Calculated properties

r2SCAN on r2SCAN+rVV10 geometries run on clean (110)-oriented RuAl surface, Ru atom (in O3Ru; bonded to 3 O, and to 2 Ru of the surface) of reacted RuO4 (split into O2Ru (on Al and Ru) and 2 × O (on Al and Ru)), surface concentration Γ = 1.00 nm⁻² (remark: other products may be lower) finished: net Bader charge of the ruthenium atom in the ground state = 0.96 e, final-state Bader charge of Ru, including the core-hole charge = 0.62 e, screening electrons gained by the adsorbate with the core hole (Bader count, which overstates charge transfer) = 1.15
r2SCAN on r2SCAN+rVV10 geometries run on Ru(0001) surface with a 1/4 ML p(2×2) oxygen adlayer in hcp hollow sites, surface Ru atom (bonded to H and 9 Ru, and to 2 B of the adsorbate; 1.1 Å below the adsorbate-free surface's top heavy atom) beside reacted B2H6 (split into B2H5 (on Ru) and H (on Ru)), surface concentration Γ = 0.99 nm⁻² (remark: other products may be lower) finished: net Bader charge of the ruthenium atom in the ground state = -0.02 e, final-state Bader charge of Ru, including the core-hole charge = -0.35 e